Calculated properties

LiGdOS (No. 129), -0.5% biaxial strain in the (001) plane; DFT-PBE; cell parameter a: 3.860 Å; c lattice constant: 8.653 Å; crystallographic density Dx: 5.467 g/cm^3; average distance from each atom to its closest neighbor: 2.345 Å; shortest bond length from S to its first coordination sphere: 2.425 Å; longest center-to-vertex distance in the S coordination polyhedron: 2.425 Å
B2NP (No. 160), -1% biaxial strain in the (0001) plane; DFT-PBE; total energy per atom referenced to zero strain: 2.902 meV atom⁻¹; average in-plane normal stress (+ tensile, − compressive): -5.334 GPa
TaNbO5 (No. 25); MACE-MPA-0 (machine-learned potential); atomic volume: 14.4 A^3/atom
RuCoNi2Si8 (No. 160), at 8 GPa; PET-MAD-S 1.6 (machine-learned potential); atomic volume: 12.7 A^3/atom
α-silicon nitride, +2.4% biaxial strain in the (0001) plane; PET-MAD-S 1.6+D3(BJ) (machine-learned potential); total energy per atom referenced to zero strain: 17.46 meV atom⁻¹; average in-plane normal stress (+ tensile, − compressive): 11.03 GPa
InGaAlSb3 (P3m1); DFT-PBEsol; softest optical mode frequency at q = 0 (negative if unstable): 33.89 cm-1
TiPt2CoSi4 (No. 6), -1.5% uniaxial strain along [010]; DFT (r2SCAN); DOS near EF (about ±0.2 eV): 0.336 states/eV per atom
Co2Cu3Al3 (No. 187), on the lattice of Ir2Cu3Al3; DFT-PBE; average distance from each atom to its closest neighbor: 2.463 Å; mean distance d_avg of the 11 nearest atoms from the Co site: 2.634 Å
ScBiO3 (No. 194); DFT-PBEsol; calculated Eg: 1.74 eV
elpasolite cesium lithium yttrium chloride, -1% uniaxial strain along [110]; DFT-PBEsol (remark: doubtful); harmonic mean of the directional hole effective masses: 1.486 m₀
cesium trichlorocuprate(II) (CsCuCl3) (No. 194); HSEsol; net magnetic moment μ: 0.20 μB/atom
GaAlP2 (P-4m2), -1.5% uniaxial strain along [100]; DFT-PBE; atomic volume: 20.7 A^3/atom
ScGaAlN3 (Imm2); r²SCAN+rVV10; electron effective mass: 0.51 m₀
HfZrVN3 (No. 156); PET-OMat-S (machine-learned potential); atomic volume: 11.0 A^3/atom
Co2PtNi (No. 12); EAM (force field); atomic volume: 11.7 A^3/atom
molybdenum phosphide (MoP) (No. 194), +1.5% biaxial strain in the (10-10) plane; DFT (r2SCAN); DOS near EF (about ±0.2 eV): 0.406 states/eV per atom